Computed values

## SrCu$_2$O$_2$ (space group I4$_1$/amd)
HSE06 results
ΔE$_f$: -1.5 eV/atom

## CrIr (space group Pmma)
TM results
remark: doubtful: it includes the strain energy of another functional's geometry
ΔE$_f$: -0.2 eV/atom

## YLu (space group P$\bar{3}$m1), (4,4) superlattice
PBEsol results
ΔE$_f$: 0.0 eV/atom

## Sr$_2$MnZnO$_2$Se$_2$ (space group P3m1)
r²SCAN results
ΔE$_f$: -2.1 eV/atom

## indium monoselenide (InSe) (space group Pnnm)
HSE06 results
remark: doubtful: it includes the strain energy of another functional's geometry
ΔE$_f$: -0.6 eV/atom
expt.: InSe (rhombohedral, R3m): formation enthalpy = -118 kJ/mol (298 K)

## HfMn$_2$AsP (space group Pmmn), (2,2) superlattice
revTPSS results
remark: doubtful: it includes the strain energy of another functional's geometry
ΔE$_f$: -0.6 eV/atom

## RuN2 (space group Pnnm)
r²SCAN results
remark: doubtful
ΔE$_f$: 0.3 eV/atom

## BaInSnH (space group P3m1)
PBEsol results
ΔE$_f$: -0.5 eV/atom